## thermal ALD of Ru on Ru(0001) from Ru(CH2CHCH2)2(cod), then HI, then H2, doses: 10 Pa for 2 s then 100 Pa for 10 s then 100 Pa for 10 s, with 5 s purges, cod: 1,5-cyclooctadiene
a mean-field microkinetic model on r²SCAN+rVV10//rev-vdW-DF2 (worse than guessing on published processes) results
remark: this model missed its lab check; the model has no sink for the precursor's carbon, so any that stays limits growth; no growth of Ru; that may be false, as this functional puts deposition too far uphill
net Ru growth per cycle (300 °C): 0.00 atoms/nm²